At the hybrid DFT (HSE06) level, Y3Zr3TaN8 (R-3m) shows a density of states N(E) averaged over approximately E_F ± 0.4 eV of 0.160 states/eV per atom. At the WC level, Zr substituting for Ta (next to 7 Mo and 7 Ta) in Ta3Mo2 (R-3m) (1 in 21) shows a density of states N(E) averaged over approximately E_F ± 0.4 eV of 0.786 states/eV per atom. At the MACE-MPA-0 (machine-learned potential) level, a neutral Ir vacancy in cubic IrTiV2 (F-43m) (32-atom supercell, elemental reference states) shows a formation energy of 4.46 eV. According to optB88-vdW, the (100) surface of Ca2In2Bi3 (C2/m) (8.1 Å film) has a calculated band gap of 0.00 eV.